Formula, Space group, System, Functional, Volume [Å3/atom]
rhombohedral ordered In₁.₅Al₀.₅Se₃, No. 146, "biaxial ε_∥ = -0.75%, (0001) plane", r2SCAN, 24.2
cubic Pb₅Sn₃, No. 215, -, SCAN, 38.2